Computed values

Crystal & System & Theory & Remark & Mo–H separation at the saddle point for the bond that forms [Å] & Smallest of the 6 scissile molybdenum–carbon bond distances at the transition state [Å] & Longest of the 6 scissile Mo–C bond lengths in the TS geometry [Å] & Minimum possible magnitude of the transition state's imaginary frequency [cm-1] \\
\hline
amorphous SiO2 with 4.1 OH per nm², carrying the product of O-H* + Mo(PhEt)2 → O-Mo(PhEt)(PhEt·H)* & reaction Mo(PhEt)(PhEt·H)* + H2 → Mo(PhEt·H)(H2)* + PhEt (with the co-reactant's H-H bond parted), 1.45 nm² supercell & r2SCAN+rVV10 & one patch of a glass that a learned potential made; the precursor's own reaction is doubtful; the slab has a lower form & 2.25 & 2.29 & 3.08 & 228 \\